Computed values

| formula | case | theory | remark | result |
|---|---|---|---|---|
| aqueous-phase scission of the germanium–silicon bond in GeH(GeH3)2-SiH3 (a molecular model for SiGe) by the OH⁻ ion | 3 further explicit waters, etchant at 1 mol/L, direct path with no adduct | ωB97M-V/SMD//B3LYP-D4 | this method missed its lab check | free energy of the pre-reaction complex with respect to the isolated reactants at 25 °C 32.4 kJ/mol; relative Gibbs energy ΔG of the intermediate (bond cleaved, incoming group bound to the central atom, 25 °C, separated reactants as zero) 109.6 kJ/mol; Gibbs free energy of the second transition state (H transfer) relative to the separated reactants at 25 °C 124.8 kJ/mol; ΔG of the product complex vs. separated reactants (25 °C) 28.1 kJ/mol |
| the aqueous cleavage of the Si-N bond of Si(NH2)3-NHSiH3 (a cluster model of silicon nitride) by NH3 | 3 further explicit waters, etchant at 1 mol/L, associative path | r²SCAN-D4/SMD//B3LYP-D4 | this method missed its lab check | free energy of the pre-reaction complex with respect to the isolated reactants at 25 °C 15.3 kJ/mol; ΔG_TS1 relative to the sum of the isolated reactants (Si–N bond making, T = 25 °C) 53.1 kJ/mol; G(first intermediate, adduct) − G(separated reactants) at 25 °C 48.7 kJ/mol; ΔG of the second intermediate vs. separated reactants (adduct, 25 °C) 82.7 kJ/mol; free energy of the third transition state (Si-N bond breaking with hydrogen transfer) with respect to the isolated reactants at 25 °C 94.2 kJ/mol; ΔG of the product complex vs. separated reactants (25 °C) 8.7 kJ/mol |
| splitting of the Si–Si bond of the SiGe model cluster SiH2(OH)-Si(GeH3)3 in water with OH⁻ as the etching species | 3 further explicit waters, etchant at 1 mol/L, associative path | PBE0-D3(BJ)/SMD//B3LYP-D4 | this method missed its lab check | free energy of the pre-reaction complex with respect to the isolated reactants at 25 °C -12.7 kJ/mol; ΔG_TS1 relative to the sum of the isolated reactants (Si–O bond making, T = 25 °C) 45.6 kJ/mol; G(first intermediate, adduct) − G(separated reactants) at 25 °C 17.9 kJ/mol; free energy of intermediate 2, with the bond cleaved and a new group on the centre, relative to the isolated reactants at 25 °C -29.2 kJ/mol; G_rel of the 3rd TS (H transfer, T = 25 °C, zero at separated reactants) -13.3 kJ/mol; ΔG of the product complex vs. separated reactants (25 °C) -74.6 kJ/mol |
| Si–O scission (cluster: Si(CH3)(OH)2-OSiH3, model for: low-k OSG, etchant: HF, solvent: water) | 3 further explicit waters, etchant at 1 mol/L, associative path | PBE0-D3(BJ)/SMD//B3LYP-D4 | this method missed its lab check | free energy of the pre-reaction complex with respect to the isolated reactants at 25 °C 11.6 kJ/mol; free energy of TS1 (Si–F formation with H transfer) relative to the isolated reactants at 25 °C 73.4 kJ/mol; G(first intermediate, adduct) − G(separated reactants) at 25 °C 62.7 kJ/mol; ΔG of the second intermediate vs. separated reactants (adduct, 25 °C) 50.4 kJ/mol; ΔG of the product complex vs. separated reactants (25 °C) 7.0 kJ/mol |
| aqueous cleavage of the Ge-Cl bond of Ge(OH)3-Cl by H2O2 (keeping its O-O bond) | 3 further explicit waters, etchant at 1 mol/L, associative path | r²SCAN-D4/SMD//B3LYP-D4 | this method missed its lab check | free energy of the pre-reaction complex with respect to the isolated reactants at 25 °C 10.2 kJ/mol; free energy of TS1 (Ge–O formation with H transfer) relative to the isolated reactants at 25 °C 24.9 kJ/mol; ΔG(INT) vs. separated reactants (adduct, 25 °C) 18.9 kJ/mol; Gibbs free energy change ΔG on going from the separated reactants to the second TS (Ge–Cl scission) at 25 °C 34.1 kJ/mol; ΔG of the product complex vs. separated reactants (25 °C) 20.1 kJ/mol |
| aqueous cleavage of the Si-N bond of Si(NHSiH3)3-NH2 (a cluster model of silicon nitride) by water (helped by acetic acid) | 3 further explicit waters, etchant at 1 mol/L, associative path | r²SCAN-D4/SMD//B3LYP-D4 | this method missed its lab check | free energy of the pre-reaction complex with respect to the isolated reactants at 25 °C -8.8 kJ/mol; ΔG_TS1 relative to the sum of the isolated reactants (Si–O bond making, T = 25 °C) 35.4 kJ/mol; G(first intermediate, adduct) − G(separated reactants) at 25 °C 12.3 kJ/mol; ΔG of the second intermediate vs. separated reactants (adduct, 25 °C) 6.4 kJ/mol; ΔG of the product complex vs. separated reactants (25 °C) -65.3 kJ/mol |
| aqueous cleavage of the Si-N bond of Si(NH2)2-NH in the ring Si(NH2)2NH(SiH2NH) (a cluster model of silicon nitride) by HF with H3O⁺ | 3 further explicit waters, etchant at 1 mol/L, its parts already together, associative path | r²SCAN-D4/SMD//B3LYP-D4 | this method missed its lab check | free energy of the pre-reaction complex with respect to the isolated reactants at 25 °C -25.9 kJ/mol; free energy of TS1 (Si–F formation with H transfer) relative to the isolated reactants at 25 °C -16.8 kJ/mol; G(first intermediate, adduct) − G(separated reactants) at 25 °C -71.8 kJ/mol; ΔG of the second intermediate vs. separated reactants (adduct, 25 °C) -122.7 kJ/mol; ΔG(TS3, Si–N cleavage) vs. separated reactants at 25 °C -119.9 kJ/mol; ΔG of the product complex vs. separated reactants (25 °C) -231.3 kJ/mol |
| aqueous Si-Ge oxidation by CH3CO3H (SiGe cluster model: Si(GeH3)(OH)2-GeH3) | 3 further explicit waters, etchant at 1 mol/L, multistep oxidation | ωB97M-V/SMD//B3LYP-D4 | this method missed its lab check | free energy of the pre-reaction complex with respect to the isolated reactants at 25 °C 15.3 kJ/mol; relative Gibbs free energy of TS1 (Si-O bond forming and 2 H transfers, 25 °C, separated reactants set to zero) 73.5 kJ/mol; ΔG(INT) vs. separated reactants (adduct, 25 °C) 68.8 kJ/mol; ΔG(isolated reactants → TS2) at 25 °C (Ge-O forms while Si-Ge and O-O break in TS2) 70.3 kJ/mol; ΔG of the product complex vs. separated reactants (25 °C) -458.2 kJ/mol |
| Si–N bond-breaking reaction between HCl and Si(NH2)2(OH)-NHSiH3 (silicon nitride in the cluster approximation) under aqueous conditions | 3 further explicit waters, etchant at 1 mol/L, its parts already together, associative path | DLPNO-CCSD(T)/CBS//B3LYP-D4 plus ωB97M-V/SMD solvation | this method missed its lab check | free energy of the pre-reaction complex with respect to the isolated reactants at 25 °C -36.2 kJ/mol; relative Gibbs free energy of TS1 (Si-O bond forming and 3 H transfers, 25 °C, separated reactants set to zero) 30.9 kJ/mol; G(first intermediate, adduct) − G(separated reactants) at 25 °C -89.8 kJ/mol; Gibbs free energy of TS2 (3 H transfers) relative to the separated reactants at 25 °C 10.1 kJ/mol; ΔG of the second intermediate vs. separated reactants (adduct, 25 °C) -54.9 kJ/mol; G(TS3, Si-Cl forming) − G(separated reactants) at 25 °C 20.9 kJ/mol |
| aqueous cleavage of the Ge-Si bond of Ge(OSiH3)(SiH3)2-SiH3 (a cluster model of SiGe under its native oxide) by F⁻ | 3 further explicit waters, etchant at 1 mol/L, associative path | LC-ωPBE-D3(BJ)/SMD//B3LYP-D4 | this method missed its lab check | free energy of the pre-reaction complex with respect to the isolated reactants at 25 °C 17.2 kJ/mol; G(first intermediate, adduct) − G(separated reactants) at 25 °C 26.0 kJ/mol; free energy of intermediate 2, with the bond cleaved and a new group on the centre, relative to the isolated reactants at 25 °C 162.9 kJ/mol; G_rel of the 3rd TS (H transfer, T = 25 °C, zero at separated reactants) 162.8 kJ/mol; ΔG of the product complex vs. separated reactants (25 °C) 19.8 kJ/mol |
| the aqueous cleavage of the Sn-O bond of Sn(OH)3-OSn(OH)3 (a cluster model of SnO2) by water | 1 further explicit water, in pure water, hydrolysis | ωB97M-V/C-PCM//B3LYP-D4 | this method missed its lab check; includes the metal's uptake of water; the metal may hold too few waters; forms with a further bridge, which can be much lower, were left out | free energy of the pre-reaction complex with respect to the isolated reactants at 25 °C -44.0 kJ/mol; Gibbs free energy of activation for Sn–O bond cleavage at 25 °C relative to the separated reactants -6.8 kJ/mol; ΔG of the product complex vs. separated reactants (25 °C) -0.6 kJ/mol |
| the aqueous cleavage of the Si-N bond of Si(OH)3-N(SiH3)2 (a cluster model of silicon nitride) by OH⁻ | 3 further explicit waters, etchant at 1 mol/L, associative path | ωB97M-V/SMD//B3LYP-D4 | this method missed its lab check | free energy of the pre-reaction complex with respect to the isolated reactants at 25 °C -18.4 kJ/mol; free energy of TS1 (Si–O formation with H transfer) relative to the isolated reactants at 25 °C 43.8 kJ/mol; ΔG(INT) vs. separated reactants (adduct, 25 °C) 13.6 kJ/mol; ΔG(separated reactants → TS2) for Si–N bond cleavage with transfer of hydrogen at 25 °C 50.2 kJ/mol; ΔG of the product complex vs. separated reactants (25 °C) -35.6 kJ/mol |
| Si-N cleavage reaction in silicon nitride wet etching by aqueous OH⁻ (model cluster Si(NH2)2F-NH2) | 3 further explicit waters, etchant at 1 mol/L, associative path | PBE0-D3(BJ)/SMD//B3LYP-D4 | this method missed its lab check | free energy of the pre-reaction complex with respect to the isolated reactants at 25 °C 25.9 kJ/mol; free energy of TS1 (Si–O formation with H transfer) relative to the isolated reactants at 25 °C 64.2 kJ/mol; G(first intermediate, adduct) − G(separated reactants) at 25 °C 4.7 kJ/mol; Gibbs free energy of the second transition state (H transfer) relative to the separated reactants at 25 °C 6.2 kJ/mol; ΔG of the second intermediate vs. separated reactants (adduct, 25 °C) -2.6 kJ/mol; Int3 adduct free energy vs. free reactants (25 °C) -4.2 kJ/mol |
| aqueous oxidation of the Si-As bond of Si(OH)3-AsH2 (a cluster model of arsenic-doped silicon) by HO2⁻ | 3 further explicit waters, etchant at 1 mol/L, multistep oxidation | LC-ωPBE-D3(BJ)/SMD//B3LYP-D4 | this method missed its lab check | free energy of the pre-reaction complex with respect to the isolated reactants at 25 °C -16.5 kJ/mol; ΔG_TS1 relative to the sum of the isolated reactants (Si–O bond making, T = 25 °C) 23.1 kJ/mol; ΔG(INT) vs. separated reactants (adduct, 25 °C) 10.0 kJ/mol; Gibbs free energy of TS2 (As–O bond formation, Si–As and O–O bond cleavage, H transfer) relative to the separated reactants at 25 °C 43.9 kJ/mol; ΔG of the product complex vs. separated reactants (25 °C) -388.9 kJ/mol |
| the aqueous oxidation of the Si-Si bond of SiHF2-SiH3 (a cluster model of silicon) by H2O2 | 3 further explicit waters, etchant at 1 mol/L, multistep oxidation | ωB97M-V/C-PCM//B3LYP-D4 | this method missed its lab check | free energy of the pre-reaction complex with respect to the isolated reactants at 25 °C 24.7 kJ/mol; free energy of TS1 (Si–O formation with H transfer) relative to the isolated reactants at 25 °C 39.6 kJ/mol; ΔG(INT) vs. separated reactants (adduct, 25 °C) 41.0 kJ/mol; G_rel of TS2 (Si–O formation + Si–Si scission + O–O scission + H transfer, 25 °C, zero at isolated reactants) 70.4 kJ/mol; ΔG of the product complex vs. separated reactants (25 °C) -511.2 kJ/mol |
| reaction Si(OH)2F-SiH3 + HF2⁻ (Si-Si cleavage, aqueous, Si cluster model) | 3 further explicit waters, etchant at 1 mol/L, associative path | ωB97M-V/SMD//B3LYP-D4 | this method missed its lab check | free energy of the pre-reaction complex with respect to the isolated reactants at 25 °C 10.0 kJ/mol; ΔG_TS1 relative to the sum of the isolated reactants (Si–F bond making, T = 25 °C) 22.7 kJ/mol; G(first intermediate, adduct) − G(separated reactants) at 25 °C 7.9 kJ/mol; G_rel of the second TS (Si–Si bond rupture, 25 °C, zero at the isolated reactants) 62.3 kJ/mol; free energy of intermediate 2, with the bond cleaved and a new group on the centre, relative to the isolated reactants at 25 °C 38.1 kJ/mol; ΔG of the product complex vs. separated reactants (25 °C) -129.2 kJ/mol |
| splitting of SiH2(OH)-Si(SiH3)(GeH3)2 (a cluster standing in for SiGe) at its Si-Si bond by HF in water | 3 further explicit waters, etchant at 1 mol/L, associative path | ωB97M-V/SMD//B3LYP-D4 | this method missed its lab check | free energy of the pre-reaction complex with respect to the isolated reactants at 25 °C 21.7 kJ/mol; relative Gibbs free energy of TS1 (Si-F bond forming and 2 H transfers, 25 °C, separated reactants set to zero) 54.3 kJ/mol; G(first intermediate, adduct) − G(separated reactants) at 25 °C 47.4 kJ/mol; G_rel of the second TS (Si–Si bond rupture, 25 °C, zero at the isolated reactants) 59.5 kJ/mol; free energy of intermediate 2, with the bond cleaved and a new group on the centre, relative to the isolated reactants at 25 °C 44.5 kJ/mol; ΔG of the product complex vs. separated reactants (25 °C) -86.7 kJ/mol |
| Si–Ge bond cleavage in SiH(OH)2-GeH3 (a cluster model of SiGe) by HF in aqueous solution | 3 further explicit waters, etchant at 1 mol/L, associative path | PBE0-D3(BJ)/SMD//B3LYP-D4 | this method missed its lab check | free energy of the pre-reaction complex with respect to the isolated reactants at 25 °C 14.7 kJ/mol; relative Gibbs free energy of TS1 (Si-F bond forming and 2 H transfers, 25 °C, separated reactants set to zero) 51.8 kJ/mol; G(first intermediate, adduct) − G(separated reactants) at 25 °C 47.3 kJ/mol; Gibbs free energy change ΔG on going from the separated reactants to the second TS (Si–Ge scission) at 25 °C 56.2 kJ/mol; free energy of intermediate 2, with the bond cleaved and a new group on the centre, relative to the isolated reactants at 25 °C 31.9 kJ/mol; ΔG of the product complex vs. separated reactants (25 °C) -88.9 kJ/mol |
| aqueous oxidation of the Si-H bond of Si(SiH3)(NH2)(OH)-H (a cluster model of silicon with nitrogen) by H2O2 | 3 further explicit waters, etchant at 1 mol/L, multistep oxidation | ωB97M-V/SMD//B3LYP-D4 | this method missed its lab check | free energy of the pre-reaction complex with respect to the isolated reactants at 25 °C 33.5 kJ/mol; free energy of TS1 (Si–O formation with H transfer) relative to the isolated reactants at 25 °C 59.8 kJ/mol; G(first intermediate, adduct) − G(separated reactants) at 25 °C 55.8 kJ/mol; Gibbs free energy of TS2 (3 H transfers) relative to the separated reactants at 25 °C 63.2 kJ/mol; ΔG of the second intermediate vs. separated reactants (adduct, 25 °C) -13.4 kJ/mol; ΔG of the product complex vs. separated reactants (25 °C) -429.2 kJ/mol |
| aqueous Si-N scission with F⁻ as the etching species (Si(CH3)(NH2)2-NHSiH3 cluster for SiCN) | 3 further explicit waters, etchant at 1 mol/L, associative path | ωB97M-V/SMD//B3LYP-D4 | this method missed its lab check | free energy of the pre-reaction complex with respect to the isolated reactants at 25 °C 25.6 kJ/mol; ΔG_TS1 relative to the sum of the isolated reactants (Si–F bond making, T = 25 °C) 70.3 kJ/mol; G(first intermediate, adduct) − G(separated reactants) at 25 °C 57.3 kJ/mol; Gibbs free energy of the second transition state (H transfer) relative to the separated reactants at 25 °C 91.3 kJ/mol; ΔG of the second intermediate vs. separated reactants (adduct, 25 °C) 79.6 kJ/mol; ΔG of the product complex vs. separated reactants (25 °C) 56.9 kJ/mol |
| aqueous cleavage of the Si-C bond of Si(OH)3-CH2OH (a cluster model of a low-k film, as made or after a plasma) by HF | 3 further explicit waters, etchant at 1 mol/L, associative path | ωB97M-V/C-PCM//B3LYP-D4 | this method missed its lab check | free energy of the pre-reaction complex with respect to the isolated reactants at 25 °C 25.6 kJ/mol; relative Gibbs free energy of TS1 (Si-F bond forming and 3 H transfers, 25 °C, separated reactants set to zero) 72.5 kJ/mol; ΔG(INT) vs. separated reactants (adduct, 25 °C) 15.3 kJ/mol; Gibbs free energy of TS2 (Si–C bond cleavage with 4 H transfers) relative to the separated reactants at 25 °C 156.2 kJ/mol; ΔG of the product complex vs. separated reactants (25 °C) -120.9 kJ/mol |
| aqueous reaction of the NH2O⁻ ion with B(OH)2-OSi(OH)3 (a model cluster for borosilicate glass) that breaks the B–O bond | 3 further explicit waters, etchant at 1 mol/L, associative path | ωB97M-V/SMD//B3LYP-D4 | this method missed its lab check | free energy of the pre-reaction complex with respect to the isolated reactants at 25 °C -38.5 kJ/mol; ΔG_TS1 relative to the sum of the isolated reactants (B–O bond making, T = 25 °C) -5.6 kJ/mol; ΔG(INT) vs. separated reactants (adduct, 25 °C) -46.5 kJ/mol; Gibbs free energy change ΔG on going from the separated reactants to the second TS (B–O scission) at 25 °C -1.3 kJ/mol; ΔG of the product complex vs. separated reactants (25 °C) -9.5 kJ/mol |
| aqueous oxidation of the Si-Si bond of SiH2-SiH2 in the ring SiH2(SiH2)3 (a cluster model of amorphous silicon) by peracetic acid | 3 further explicit waters, etchant at 1 mol/L, multistep oxidation | PBE0-D3(BJ)/SMD//B3LYP-D4 | this method missed its lab check | free energy of the pre-reaction complex with respect to the isolated reactants at 25 °C 28.6 kJ/mol; G(intermediate) − G(separated reactants) with the bond still intact at 25 °C 74.8 kJ/mol; TS2 free energy at 25 °C referenced to infinitely separated reactants (Si-O bond making, Si-Si and O-O bond breaking, 2 H transfers) 80.6 kJ/mol; ΔG of the product complex vs. separated reactants (25 °C) -483.8 kJ/mol |
| the aqueous cleavage of the Ge-O bond of Ge(OH)2F-OGe(OH)3 (a cluster model of GeO2) by F⁻ | 3 further explicit waters, etchant at 1 mol/L, associative path | ωB97M-V/C-PCM//B3LYP-D4 | this method missed its lab check | free energy of the pre-reaction complex with respect to the isolated reactants at 25 °C -11.0 kJ/mol; ΔG_TS1 relative to the sum of the isolated reactants (Ge–F bond making, T = 25 °C) -7.9 kJ/mol; G(first intermediate, adduct) − G(separated reactants) at 25 °C -40.8 kJ/mol; ΔG of TS2 vs. separated reactants (Ge–O formation, 25 °C) -17.0 kJ/mol; ΔG of the second intermediate vs. separated reactants (adduct, 25 °C) -23.9 kJ/mol; free energy at 25 °C of the third activated complex (2 hydrogen transfers) with the separated reactants taken as zero 9.6 kJ/mol |
| H3O⁺-mediated hydrolysis of the Si–O bond of SiF3-OH in water | 3 further explicit waters, etchant at 1 mol/L, associative path | LC-ωPBE-D3(BJ)/SMD//B3LYP-D4 | this method missed its lab check; probably too high, as the hydronium must stay beside the bond | free energy of the pre-reaction complex with respect to the isolated reactants at 25 °C 31.9 kJ/mol; ΔG_TS1 relative to the sum of the isolated reactants (Si–O bond making, T = 25 °C) 56.4 kJ/mol; G(first intermediate, adduct) − G(separated reactants) at 25 °C 48.9 kJ/mol; Gibbs free energy of TS2 (2 H transfers) relative to the separated reactants at 25 °C 67.3 kJ/mol; ΔG of the second intermediate vs. separated reactants (adduct, 25 °C) 48.3 kJ/mol; ΔG(TS3, Si–O cleavage) vs. separated reactants at 25 °C 57.7 kJ/mol |
| aqueous Si(CH3)3-NHSiH3 + HF + H3O⁺ reaction (Si–N cleavage, SiCN cluster model) | 3 further explicit waters, etchant at 1 mol/L, its parts already together, direct path with no adduct | PBE0-D3(BJ)/SMD//B3LYP-D4 | this method missed its lab check | free energy of the pre-reaction complex with respect to the isolated reactants at 25 °C -9.3 kJ/mol; Gibbs energy of activation Δ‡G at 25 °C referenced to the separated reactants (Si–F bond making, Si–N bond breaking, hydrogen transfer) 26.7 kJ/mol; ΔG of the product complex vs. separated reactants (25 °C) -59.5 kJ/mol |
| reaction Si(OH)3-SiH3 + HF2⁻ (Si-Si cleavage, aqueous, Si cluster model) | no further explicit waters, etchant at 1 mol/L, associative path | ωB97M-V/SMD//B3LYP-D4 | this method missed its lab check; with so few waters the separated reactants lie too high, so the etchant seems too reactive | free energy of the pre-reaction complex with respect to the isolated reactants at 25 °C -6.2 kJ/mol; ΔG_TS1 relative to the sum of the isolated reactants (Si–F bond making, T = 25 °C) 23.0 kJ/mol; ΔG(INT) vs. separated reactants (adduct, 25 °C) 10.0 kJ/mol; Gibbs free energy change from the separate reactants to transition state 2 (Si–Si bond rupture with 2 H transfers) at 25 °C 34.7 kJ/mol; ΔG of the product complex vs. separated reactants (25 °C) -107.1 kJ/mol |
| Ge–O bond-breaking reaction Ge(OH)2F-OSiH3 + F⁻ in water (SiGe oxide cluster model) | 3 further explicit waters, etchant at 1 mol/L, associative path | ωB97M-V/C-PCM//B3LYP-D4 | this method missed its lab check | free energy of the pre-reaction complex with respect to the isolated reactants at 25 °C 5.1 kJ/mol; ΔG_TS1 relative to the sum of the isolated reactants (Ge–F bond making, T = 25 °C) 13.0 kJ/mol; G(first intermediate, adduct) − G(separated reactants) at 25 °C -32.4 kJ/mol; ΔG of TS2 vs. separated reactants (Ge–O formation, 25 °C) -11.7 kJ/mol; ΔG of the second intermediate vs. separated reactants (adduct, 25 °C) -11.4 kJ/mol; free energy at 25 °C of the third activated complex (2 hydrogen transfers) with the separated reactants taken as zero 24.4 kJ/mol |
| the aqueous cleavage of the Si-O bond of Si(NHSiH3)(OSiH3)(OH)-OSiH3 (a cluster model of silicon oxynitride) by acid hydrolysis with H3O⁺ | 3 further explicit waters, etchant at 1 mol/L, associative path | ωB97M-V/SMD//B3LYP-D4 | this method missed its lab check | free energy of the pre-reaction complex with respect to the isolated reactants at 25 °C 30.4 kJ/mol; ΔG_TS1 relative to the sum of the isolated reactants (Si–O bond making, T = 25 °C) 46.4 kJ/mol; G(first intermediate, adduct) − G(separated reactants) at 25 °C 30.8 kJ/mol; ΔG of the second intermediate vs. separated reactants (adduct, 25 °C) 43.0 kJ/mol; G_rel of the 3rd TS (H transfer, T = 25 °C, zero at separated reactants) 48.7 kJ/mol; Int3 adduct free energy vs. free reactants (25 °C) 45.8 kJ/mol |
| Si–Si backbond rupture by HF2⁻ in an aqueous medium at a Si(100) site modeled as SiHF-Si on an edge of a Si10 cage with H termination | 3 further explicit waters, etchant at 1 mol/L, associative path | ωB97M-V/SMD//B3LYP-D4 | this method missed its lab check | free energy of the pre-reaction complex with respect to the isolated reactants at 25 °C 16.3 kJ/mol; ΔG(INT) vs. separated reactants (adduct, 25 °C) 8.8 kJ/mol; Gibbs energy of the second transition state relative to the separated reactants (Si-F forms, Si-Si breaks and 2 H transfers, 25 °C) 60.1 kJ/mol; ΔG of the product complex vs. separated reactants (25 °C) -98.5 kJ/mol |
| breaking of the silicon-silicon bond in SiH(SiH3)2-SiH3 (a molecular model of silicon) by HCl under aqueous conditions | 3 further explicit waters, etchant at 1 mol/L, its parts already together, direct path with no adduct | ωB97M-V/SMD//B3LYP-D4 | this method missed its lab check | free energy of the pre-reaction complex with respect to the isolated reactants at 25 °C 26.6 kJ/mol; Gibbs energy of the transition state relative to the separated reactants (Si-Cl forms, Si-Si breaks and H transfer, 25 °C) 138.6 kJ/mol; ΔG of the product complex vs. separated reactants (25 °C) -22.8 kJ/mol |
| aqueous Si-O scission with F⁻ as the etching species (Si(OSiH3)2(OH)-OH cluster for SiO2) | 3 further explicit waters, etchant at 1 mol/L, associative path | DLPNO-CCSD(T)/CBS//B3LYP-D4 plus ωB97M-V/SMD solvation | this method missed its lab check | free energy of the pre-reaction complex with respect to the isolated reactants at 25 °C 24.0 kJ/mol; ΔG_TS1 relative to the sum of the isolated reactants (Si–F bond making, T = 25 °C) 42.6 kJ/mol; ΔG(INT) vs. separated reactants (adduct, 25 °C) 28.3 kJ/mol; ΔG(TS2, Si–O cleavage + 2 H transfers) vs. separated reactants at 25 °C 95.1 kJ/mol; ΔG of the product complex vs. separated reactants (25 °C) 23.9 kJ/mol |